Nb₄Mo₃Ru in Pmmm, (001) in-plane biaxial strain of +2% | GGA-PBEsol | volume per atom: 16.4 Å³/atom
V₆CrOsRu₄ in Immm | PET-OMat-S (machine-learned potential) | volume per atom: 13.4 Å³/atom
ZrMnRhGe in F4̄3m | BEEF-vdW | volume per atom: 15.0 Å³/atom
NbSnS₂Se₂ in P3̄m1, (0001) in-plane biaxial strain of +0.5% | rev-vdW-DF2 | volume per atom: 22.4 Å³/atom
Al7InAs8 in P-3m1 | MACE-MPA-0 (machine-learned potential) | volume per atom: 19.3 Å³/atom
AlCoNi₂C in P4/mmm | HSE | volume per atom: 10.4 Å³/atom
LuNbS₄ in C2/c | r²SCAN | volume per atom: 21.0 Å³/atom
Nb7Co6 in R-3m | GAM | volume per atom: 14.3 Å³/atom
TiW2Mn in P4/nmm | GGA-PBEsol | volume per atom: 14.3 Å³/atom
Nb3TiN3 in Immm | r²SCAN+rVV10 | volume per atom: 11.5 Å³/atom
Ga3BP4 in I-42m, I-42m order | r²SCAN | volume per atom: 17.8 Å³/atom
Co3Pt2Cu2 in C2/m | GGA-PBEsol | volume per atom: 12.2 Å³/atom